First-principles data

[r2SCAN+rVV10//rev-vdW-DF2] the reaction AlH3Cl* → AlH2Cl* + H* on Al-terminated RuAl(100) (remark: this method puts whole depositions too far uphill): reaction energy for separately adsorbed reactants and products = 0.69 eV
[rev-vdW-DF2 on r2SCAN+rVV10 geometries] OSG (SiCOH) with one methyl group per three Si atoms (modeled as Si30C10O55H30), reaction Si-O + H2 → Si-H + H-O of one molecule with one Si-O bond, for one representative 1.61 Å Si–O bond, attacked Si coordinated by 4 O, leaving O by 2 Si, Si–O–Si angle 132° (remark: the same calculation in r2SCAN+rVV10 missed its lab check on reaction energies; the glass is a bond-switching model): net reaction energy E_rxn (reference: molecule in vacuum and empty glass matrix, negative values favorable) = 1.42 eV
[optB88-vdW//rev-vdW-DF2] reaction AlH(CH3CH(CH3)O)* → Al(CH3CH(CH3)O)* + H* on Al-terminated γ-TiAl(110) (remark: this method puts whole depositions too far uphill): reaction energy for separately adsorbed reactants and products = 0.04 eV
[rev-vdW-DF2] reaction dmap* → CH3N(CH3)CH2C(CH3)O* + H* on Al/Ni-terminated NiAl(110), dmap: 1-dimethylamino-2-propoxide (remark: not checked against measurements): reaction energy for separately adsorbed reactants and products = 0.56 eV
[RPBE//rev-vdW-DF2] HCl* + * → Cl* + H* on Ru(0001), with * a surface site (remark: not checked against measurements): reaction energy for separately adsorbed reactants and products = -1.79 eV
[RPBE//rev-vdW-DF2] the reaction CH2NH2* → CH2NH* + H* on Si-terminated TaSi2(10-12) (remark: not checked against measurements; the surface itself rearranges): reaction energy for separately adsorbed reactants and products = 0.10 eV
[r2SCAN+rVV10//rev-vdW-DF2] N(CH3)2 transfer from adsorbed Al(N(CH3)2) to the Mo(321) surface leaving a bare Al adatom (remark: this method puts whole depositions too far uphill): reaction energy for separately adsorbed reactants and products = -0.46 eV
[rev-vdW-DF2//r2SCAN+rVV10] non-crystalline SiO2 with 4.1 surface OH groups per square nanometer, reaction [C4H10O3P]* + Ru(dmbd)(CO)3 → [C4H10O3P]Ru(dmbd)(CO)2* + CO (Ru(dmbd)(CO)3 = tricarbonyl(2,3-dimethylbutadiene)ruthenium) at a full inhibitor layer of butylphosphonic acid (bound by BuPO3H2 + OH* → PC4H10O3* + H2O; 3.4 per nm²), 1.45 nm² supercell (remark: not checked against measurements; one patch of a glass that a learned potential made; the slab has a lower form): E(adsorbed products) − E(separated reactants) = 0.81 eV, ΔE, separated reactants → separated products = 0.96 eV
[rev-vdW-DF2] H-transfer step from adsorbed CH3CH to the Ni(111) surface, CH3CH* → CH3C* + H* (remark: not checked against measurements): reaction energy for separately adsorbed reactants and products = -0.63 eV
[rev-vdW-DF2//r2SCAN+rVV10] amorphous MoO3 with 4.1 OH per nm² (a model of molybdenum's native oxide), reaction O-H* + Ru(C6H6)(chd) → O-Ru(C6H6)(chd·H)* (Ru(C6H6)(chd) = (benzene)(1,3-cyclohexadiene)ruthenium), 1.46 nm² cell (remark: not checked against measurements; one patch of a glass that a learned potential made): E(adsorbed products) − E(separated reactants) = -1.50 eV
[RPBE//r2SCAN+rVV10] hydrogen-passivated silicon (001) 2×1 surface having SB steps with rebonded edge atoms, reaction H(g) + H* → H2(g) (abstraction by a radical) at a surface Si atom that is rebonded to a step, 4.73 nm² surface cell (remark: not checked against measurements): energy of reaction between isolated reactants and isolated products = -1.22 eV, reaction energy from separated reactants to adsorbed products, before desorption = -1.22 eV, energy needed to release the adsorbed product into the gas phase = 0.00 eV
[rev-vdW-DF2] reaction between adsorbed PtCl2(CO)2 and one hydrogen adatom yielding surface-bound PtCl(CO)2 and HCl on the Si-terminated (011) face of PtSi (axes chosen so that b < a < c) (remark: this method puts whole depositions too far uphill; a pose with a barely broken bond is lower; a bond is so stretched that an adsorbate may be little more than its pieces): reaction energy for separately adsorbed reactants and products = 0.69 eV
[ωB97M-V//r2SCAN+rVV10] β-Si3N4(0001) terminated with 6.0 NH2/nm² and 6.0 NH/nm², etch step (*N)2SiF2 + H2(g) → (*N)SiHF2 + *NH (H2 breaking the Si-N back bond; once the site has reacted with 1 HF; the site also has a dative bond to *NH2), 1.50 nm² surface cell (remark: not checked against measurements; other bonds change too): ΔE_rxn (separated reactants → product) = -0.11 eV, best-site reaction energy, ΔE_r, with the separated reactants as the zero of energy = -0.11 eV
[rev-vdW-DF2] the reaction Ta(NH3)Cl3* → Ta(NH2)Cl3* + H* on N-terminated ε-TaN(10-11) (remark: this method puts whole depositions too far uphill): reaction energy for separately adsorbed reactants and products = -1.26 eV
[r2SCAN+rVV10//rev-vdW-DF2] surface reaction CHCHCHCHC(ads) + O(ads) → CCHCHCHC(ads) + OH(ads) on Co(0001) (remark: not checked against measurements): reaction energy for separately adsorbed reactants and products = -0.18 eV
[RPBE//r2SCAN+rVV10] bare (10-10) surface of AlN, etch step *AlCl + HCl(g) → *AlCl-Cl + H (on 1 N) (HCl splitting its H-Cl bond; once the site has reacted with 1 HCl), 0.93 nm² surface cell (remark: not checked against measurements; other bonds change too; the product isn't quite the equation's): ΔE (separated reactants → product) = -2.31 eV